First-principles data

intermetallic FeCoPd (space group I4mm) was studied in GGA-PBE, where its density of states N(E) averaged over approximately E_F ± 0.4 eV equals 0.930 states/eV per atom, its spin polarization P close to the Fermi level equals -64.30 % and its highest spin moment of any atom equals 2.874 Bohr magnetons.
copper iron oxide (CuFe2O4) (space group Fd-3m) was studied in GGA-PBEsol, where its density of states N(E) averaged over approximately E_F ± 0.4 eV equals 0.802 states/eV per atom, its spin polarization P close to the Fermi level equals -86.74 % and its highest spin moment of any atom equals 1.326 Bohr magnetons.
A Nb_Zr center in ordered Zr0.5Ti0.5N (space group R-3m) (1/7 substitution) was studied in LDA, where its density of states N(E) averaged over approximately E_F ± 0.4 eV equals 0.383 states/eV per atom.
Within revTPSS, Hf2Ni8As3P (space group Amm2) is found to have a density of states N(E) averaged over approximately E_F ± 0.4 eV of 0.696 states/eV per atom.